Computed values

* Pd₄Zr₂HfAs₄ (P1), neutral As vacancy (site 2 of 4), 33-atom cell: HSE06 density of states within about 0.4 eV of the Fermi level 0.210 states/eV per atom
* Nb₃Si₂ (P4/mbm): r²SCAN+SOC density of states within about 0.4 eV of the Fermi level 0.542 states/eV per atom
* La₆As₂SbBi₃ (P-1), Te substitutional on Bi (site 2 of 2), 1 in 9: PBEsol density of states within about 0.4 eV of the Fermi level 0.216 states/eV per atom
* Ga₃InMgBa (P3m1): HSE06 density of states within about 0.4 eV of the Fermi level 0.406 states/eV per atom
* In3AlN3As (Pm), neutral In vacancy (site 3 of 3), 32-atom cell: r²SCAN density of states within about 0.4 eV of the Fermi level 0.195 states/eV per atom
* InAu₅ (P4/mmm), Ag substitutional on Au (next to 9 Au and 1 In), 1 in 20: PBEsol density of states within about 0.4 eV of the Fermi level 0.331 states/eV per atom
* La2Fe2GeSi (P4mm), neutral Fe-on-Ge antisite, 24-atom cell: HSE06 (remark: doubtful: the cells may be in different spin or electronic states, so their differences needn't come from the stated change) density of states within about 0.4 eV of the Fermi level 0.418 states/eV per atom, net spin moment of the cell 23.22 μB
* C15 Ir₂Pu, neutral Pu vacancy, 24-atom cell: BEEF-vdW density of states within about 0.4 eV of the Fermi level 2.013 states/eV per atom, spin polarisation near the Fermi level 76.31 %, net spin moment of the cell 31.96 μB, largest spin moment on one atom 5.051 μB
* Mg2WPd9 (P4/mmm), neutral W-on-Mg antisite, 48-atom cell: HSE06 density of states within about 0.4 eV of the Fermi level 0.298 states/eV per atom
* ZrPd3 (I4/mmm), neutral Pd-on-Zr antisite, 32-atom cell: r²SCAN density of states within about 0.4 eV of the Fermi level 0.473 states/eV per atom
* Cu₂LaSrAs₂ (P-3m1): PBEsol density of states within about 0.4 eV of the Fermi level 0.356 states/eV per atom
* Ti₄BaS₈ (R-3m), Se substitutional on S (site 1 of 2), 12.5% Se: r²SCAN+D3(BJ)-ATM density of states within about 0.4 eV of the Fermi level 0.527 states/eV per atom
* Co2Pt3Ni (P-3), neutral Ni vacancy, 36-atom cell: PBEsol density of states within about 0.4 eV of the Fermi level 1.196 states/eV per atom, spin polarisation near the Fermi level -47.48 %, net spin moment of the cell 30.67 μB, largest spin moment on one atom 1.958 μB
* Ga₃BaSi (I4mm): BEEF-vdW density of states within about 0.4 eV of the Fermi level 0.274 states/eV per atom
* Pt5S4Se3Te3 (P3m1), neutral Te-on-Se antisite (site 1 of 3), 45-atom cell: r²SCAN+D3(BJ) density of states within about 0.4 eV of the Fermi level 0.252 states/eV per atom
* BiCaBa₂O₆ (R-3): HSE12 density of states within about 0.4 eV of the Fermi level 0.624 states/eV per atom